Task: estimate the SevenNet-0 (machine-learned potential) result for trigonal HfZr<sub>2</sub>Ti<sub>3</sub>N<sub>6</sub> (P3m1).
Answer: formation energy -1.73 eV per atom

Q: What does PBE+U give for Co2NaRb3F8 (P-3m1, #164)?
A: The formation energy is -2.70 eV per atom.

Task: estimate the PW91 result for trigonal Na<sub>2</sub>CoNiO<sub>4</sub> (P-3m1) (remark: doubtful: it includes the strain energy of another functional's geometry).
Answer: formation energy -1.29 eV per atom

Task: estimate the PBE result for tetragonal Ru<sub>2</sub>Ge<sub>3</sub> (I4/mmm).
Answer: formation energy -0.04 eV per atom

Task: estimate the PET-OMAD-S (machine-learned potential) result for trigonal Tl<sub>2</sub>Ga<sub>2</sub>Se<sub>3</sub>Te (P3m1) (remark: doubtful: it includes the strain energy of another functional's geometry).
Answer: formation energy -0.25 eV per atom

Q: What does rev-vdW-DF2 give for tetragonal CuFeOS (P4/nmm)?
A: The formation energy is -0.51 eV per atom.

Q: What does LDA give for ZnHfSi2O7 (C2) (remark: doubtful: it includes the strain energy of another functional's geometry)?
A: The formation energy is -3.10 eV per atom.

Task: estimate the TPSS result for monoclinic In<sub>2</sub>GaAsSb<sub>2</sub> (C2/m) (C2 order with 50% unlike pairs) (remark: doubtful: it includes the strain energy of another functional's geometry).
Answer: formation energy 0.02 eV per atom

Task: estimate the PBE result for cubic Nd<sub>3</sub>Y<sub>5</sub>Fe<sub>2</sub>Zn<sub>2</sub> (F-43m).
Answer: formation energy -0.08 eV per atom

Task: estimate the PBEsol result for tetragonal cesium tetrabromopalladate (Cs<sub>2</sub>PdBr<sub>4</sub>) (P4/mmm).
Answer: formation energy -1.34 eV per atom

Q: What does r2SCAN give for B2 nickel monosilicide (Pm-3m)?
A: The formation energy is -0.24 eV per atom.
As measured, NiSi (Pnma) has a formation enthalpy of -89.9 kJ/mol (298 K).

Task: estimate the PBEsol result for monoclinic W<sub>2</sub>Mo<sub>2</sub>SeTe<sub>7</sub> (Pm) (remark: doubtful: it includes the strain energy of another functional's geometry).
Answer: formation energy -0.22 eV per atom

Q: What does SevenNet-l3i5 (machine-learned potential) give for rhombohedral CdZnSnGeO<sub>6</sub> (R3)?
A: The formation energy is -1.46 eV per atom.

Q: What does LDA give for monoclinic InGa<sub>4</sub>BN<sub>6</sub> (Cm) (remark: doubtful: it includes the strain energy of another functional's geometry)?
A: The formation energy is -0.55 eV per atom.

Q: What does TPSS give for trigonal Pb<sub>2</sub>Ge<sub>5</sub>C (P3m1) (remark: doubtful: it includes the strain energy of another functional's geometry)?
A: The formation energy is 0.66 eV per atom.

Task: estimate the LDA result for tetragonal YIn<sub>7</sub>N<sub>8</sub> (P4/mmm).
Answer: formation energy -0.29 eV per atom

Q: What does MACE-MPA-0 (machine-learned potential) give for trigonal TaSi<sub>3</sub>C<sub>4</sub> (P3m1)?
A: The formation energy is -0.09 eV per atom.

Task: estimate the PBEsol result for orthorhombic SnTiO<sub>3</sub> (Amm2).
Answer: formation energy -2.38 eV per atom

Q: What does r²SCAN+D4 give for tetragonal Bi<sub>2</sub>OSCl<sub>2</sub> (P-4m2)?
A: The formation energy is -0.93 eV per atom.

Q: What does revTPSS give for monoclinic W<sub>3</sub>Ru<sub>2</sub>Si<sub>10</sub> (C2/m) (remark: doubtful: it includes the strain energy of another functional's geometry)?
A: The formation energy is -0.47 eV per atom.

Q: What does LDA give for WC-type molybdenum monophosphide (remark: doubtful: it includes the strain energy of another functional's geometry)?
A: The formation energy is -0.77 eV per atom.

Q: What does PET-MAD-S 1.6 (machine-learned potential) give for TiNbN2 (Pmm2)?
A: The formation energy is -1.59 eV per atom.

Task: estimate the BLYP result for In3P2Sb (Imm2).
Answer: formation energy -0.23 eV per atom

Q: What does r2SCAN give for monoclinic GaAlSb<sub>2</sub> (Cm) (remark: doubtful: it includes the strain energy of another functional's geometry)?
A: The formation energy is -0.23 eV per atom.

Q: What does LDA give for tetragonal NaAuTe (P4/nmm)?
A: The formation energy is -0.39 eV per atom.

Q: What does PBE give for orthorhombic HfSnSi<sub>4</sub>Ge<sub>6</sub> (C222)?
A: The formation energy is 0.16 eV per atom.

Task: estimate the r2SCAN result for tetragonal LuTaPtZn (P4mm).
Answer: formation energy -0.45 eV per atom

Q: What does r²SCAN+D3(BJ)-ATM give for orthorhombic Nb<sub>3</sub>SnS<sub>8</sub> (Imm2)?
A: The formation energy is -0.96 eV per atom.

Q: What does vdW-DF-C09 give for Mn7Co (Pmmm) (remark: doubtful: it includes the strain energy of another functional's geometry)?
A: The formation energy is 0.03 eV per atom.

Q: What does PET-OMAD-S (machine-learned potential) give for orthorhombic Zr<sub>3</sub>NbN<sub>4</sub> (Cmmm)?
A: The formation energy is -1.78 eV per atom.

Q: What does PET-OMat-S (machine-learned potential) give for Ga2NP (P-6m2) (remark: doubtful: it includes the strain energy of another functional's geometry)?
A: The formation energy is 0.41 eV per atom.

Q: What does SCAN give for tetragonal Cd<sub>3</sub>S<sub>2</sub>Se (I-4m2)?
A: The formation energy is -0.74 eV per atom.